{"compound": "EtSH adsorbed on amorphous SiO2 with 4.1 OH per nm²", "system": "molecularly adsorbed at 0.69 per nm²", "method": "RPA@PBEsol//r2SCAN+rVV10", "remark": "the same calculation in CCSD(T)-corrected RPA+rSE missed its lab check; one small patch, and a learned potential made the glass; the surface is metastable, as it has a lower form", "binding energy to the surface (negative if bound) [eV]": -0.55}
{"compound": "RhCp(CO)2 adsorbed on Al/Rh-terminated RhAl(110)", "method": "optB88-vdW//rev-vdW-DF2", "remark": "the same calculation in rev-vdW-DF2 missed its lab check", "ΔE_ads (negative for stable adsorption) [eV]": -2.59, "formation energy ΔEf with respect to solid rhodium and gaseous CH4, H2O and H2 [eV]": 7.39}